Q: What does r2SCAN+rVV10 give for Cs₂RbInP₂ in No. 72?
A: The electron effective mass along a is 0.19 mₑ, the effective electron mass in the c direction is 0.24 mₑ and the electron effective mass along b is 0.26 mₑ.

Task: estimate the r2SCAN meta-GGA result for Ir₂PdZn₄ in No. 139.
Answer: abs. cross section per particle volume (small sphere in water, 400–700 nm) 19 μm²/μm³ and abs. cross section per particle volume (small sphere in water, 700–1350 nm) 5.0 μm²/μm³

Q: What does r2SCAN meta-GGA give for YZrB4 in Immm?
A: The average volume per atom is 11 Å3/atom.

Task: estimate the r2SCAN meta-GGA result for MgVB4 in P6/mmm.
Answer: shortest B–B bond length 1.73 Å, NN V–B separation 2.32 Å and NN Mg–B separation 2.51 Å

Task: estimate the HSE06 hybrid DFT result for C₁₃H₁₂N₂O₂ in No. 9.
Answer: calculated bandgap energy 3.7 eV

Task: estimate the r2SCAN meta-GGA result for Li4MgGa in P6/mmm.
Answer: formation energy -0.2 eV atom⁻¹

Task: estimate the r2SCAN meta-GGA result for Hf₃Ag₂In₃ in No. 71.
Answer: electronic DOS at the Fermi energy 0.40 per eV per atom

Q: What does r2SCAN meta-GGA give for AlPaVO6 in P312?
A: The E_VBM − E_VBM(opposite spin) is 1.82 eV and the energy of the other spin channel's band edge above the conduction band minimum is 0.55 eV.

Task: estimate the r2SCAN meta-GGA result for Ag₄AuF in No. 123.
Answer: DOS at EF with SOC 0.20 per eV per atom

Task: estimate the r2SCAN meta-GGA result for SrFeRhGe₂ in No. 119.
Answer: formation energy -0.5 eV atom⁻¹

Q: What does r2SCAN + SOC give for BaAu₂GeSeS₃ in No. 1?
A: The energy separation of the spin-split valence bands is 27 meV, the valence-band spin-splitting coefficient α is 0.27 eV Å, the spin splitting ΔCB is 6 meV and the spin-splitting strength α in the conduction band is 0.26 eV Å.

Task: estimate the r2SCAN meta-GGA result for Ta₅Ru in No. 12.
Answer: formation energy -0.2 eV atom⁻¹

Q: What does r2SCAN+rVV10 give for BaGdAuSe₂S in No. 63?
A: The Ba 5p orbital occupancy per atom is 6.0, the band center ε_5p − E_VBM of occupied Ba states is -12.92 eV, the Gd 5d orbital occupancy per atom is 1.9, the Gd 4f orbital occupancy per atom is 7.1, the band center ε_4f − E_VBM of occupied Gd states is -4.97 eV and the Au 5d orbital occupancy per atom is 9.6.

Task: estimate the r2SCAN meta-GGA result for Rb2Al2As2O7 in P-3m1.
Answer: convex hull distance ΔE_hull 0.0 meV/atom, cohesive energy 4.96 eV atom⁻¹ and density ρ 3.61 g/cm^3

Q: What does HSE06 hybrid DFT give for CrZrF6 in I4/mmm?
A: The calculated bandgap energy is 3.8 eV.

Q: What does r2SCAN meta-GGA give for ScPdZn in I4mm?
A: The electronic DOS at the Fermi energy is 0.37 per eV per atom.

Q: What does r2SCAN meta-GGA give for CaNb2Ru3 in P4/mmm?
A: The ε″ (interband, 3 eV) is 22 and the ε″ (interband, 5 eV) is 14.

Q: What does r2SCAN meta-GGA give for Y₃Ru₂Al₉ in No. 71 (remark: metallic, and in good metals electrons carry most of the heat)?
A: The Pugh's ratio B/G is 1.45, the longitudinal elastic wave velocity (vl) is 6.60 km s⁻¹, the transverse acoustic velocity is 3.96 km s⁻¹, the mean sound velocity vm is 4.38 km s⁻¹, the θ_Debye is 495 K and the minimum lattice contribution to the thermal conductivity is 1.2 W m-1 K-1.

Task: estimate the r2SCAN meta-GGA result for SrHgTi₂O₆ in No. 15.
Answer: absolute value of the nuclear quadrupole coupling constant of titanium 13.4 MHz and highest Ti NQR frequency 2.74 MHz

Q: What does r2SCAN+rVV10 give for Fr₃P₂ in No. 15?
A: The ⟨V_Bader⟩(Fr) is 41.9 Å³ and the ⟨V_Bader⟩(P) is 36.5 Å³.

Task: estimate the r2SCAN+rVV10 result for Rb₂TlZnCl₅ in No. 140.
Answer: calculated bandgap energy 4.5 eV

Q: What does r2SCAN+rVV10 give for SbP in No. 12?
A: The shortest P–P bond length is 2.20 Å and the NN Sb–P separation is 2.59 Å.

Q: What does r2SCAN meta-GGA give for VFe₆Al₅ in No. 10?
A: The average volume per atom is 12 Å3/atom.

Q: What does r2SCAN + SOC give for C20H15Br2NO in P-1?
A: The energy separation of the spin-split valence bands is 0.00 meV, the valence-band spin-splitting coefficient α is 0.00 eV Å, the spin splitting ΔCB is 0.00 meV and the spin-splitting strength α in the conduction band is 0.00 eV Å.